Computed values

compound  system  method  remark  ²⁵Mg Fermi contact term a_iso [MHz]  axial component b of the ²⁵Mg hyperfine tensor (A_∥ = A_iso + 2b) [MHz]
rock-salt magnesium monoxide  nitrogen–nitrogen defect pair (N_O–N_O), charge -1, spin 1/2, about D2h symmetry, nucleus: Mg with 5 O at 2.11 to 2.13 Å and 1 N at 2.12 Å, 2.12 Å from the atom with the most spin, mean of 4 alike  PBEsol on HSE06 geometries  the isotropic part lacks core polarization  -3.25  -0.78